First-principles data

GGA-PBEsol predicts that tetragonal Ba₂FeTaO₆ [P4/mmm] (uniaxially strained by -4.5% along [110], zero transverse strain) (remark: not the ground state) has an average DOS within approximately ±0.2 eV of the Fermi level of 0.215 states/eV per atom, a spin polarization P close to the Fermi level of -51.61 %, a largest local spin magnetic moment μ_spin of 3.120 μB, a strain energy per atom of 28.49 meV atom⁻¹ and a uniaxial stress σ (positive in tension) of -16.16 GPa. GGA-PBEsol predicts that bct Sn [I4/mmm] has an average DOS within approximately ±0.2 eV of the Fermi level of 0.514 states/eV per atom and an average Fermi velocity of 15.49 10⁵ m/s. GGA-PBE predicts that ThCr2Si2-type BaFe₂As₂ (remark: doubtful) has an average DOS within approximately ±0.2 eV of the Fermi level of 0.674 states/eV per atom. LDA gives trigonal CuGe₂TiO₅ [P3m1] (remark: doubtful) an average DOS within approximately ±0.2 eV of the Fermi level of 0.221 states/eV per atom. r²SCAN predicts that NbW3CrN5 [P3m1] has an average DOS within approximately ±0.2 eV of the Fermi level of 0.481 states/eV per atom and a spin polarization P close to the Fermi level of 16.97 %. SCAN predicts that hexagonal Cu₃PAs [P-6m2] has an average DOS within approximately ±0.2 eV of the Fermi level of 0.740 states/eV per atom. r²SCAN predicts that tetragonal FeNi₂ [I4/mmm] (+2.4% isotropic strain within the (001) plane) has an average DOS within approximately ±0.2 eV of the Fermi level of 0.664 states/eV per atom, an average Fermi velocity of 4.492 10⁵ m/s, a spin polarization P close to the Fermi level of -57.45 %, a largest local spin magnetic moment μ_spin of 3.007 μB, a strain energy per atom of 10.03 meV atom⁻¹ and an avg. in-plane stress (+ = tension) of 5.599 GPa. r2SCAN+rVV10 gives GeBi2S2Te2 [R-3m] an average DOS within approximately ±0.2 eV of the Fermi level of 0.041 states/eV per atom. rSCAN gives hexagonal WCrSb₂ [P-6m2] (using the WMoSb₂ cell parameters) an average DOS within approximately ±0.2 eV of the Fermi level of 0.390 states/eV per atom, an average Fermi velocity of 3.408 10⁵ m/s, a spin polarization P close to the Fermi level of -10.78 % and a largest local spin magnetic moment μ_spin of 3.606 μB. GGA-PBEsol predicts that monoclinic TaW₃Ag [Cm] (P = 5 GPa) has an average DOS within approximately ±0.2 eV of the Fermi level of 0.619 states/eV per atom. optB88-vdW predicts that monoclinic Fe₂GaAs [P2₁] (+1% isotropic strain within the (001) plane) has an average DOS within approximately ±0.2 eV of the Fermi level of 1.049 states/eV per atom. GGA-PBEsol predicts that monoclinic Ti₂PtNiSi₄ [Pm] (-1% isotropic strain within the (001) plane) has an average DOS within approximately ±0.2 eV of the Fermi level of 0.332 states/eV per atom.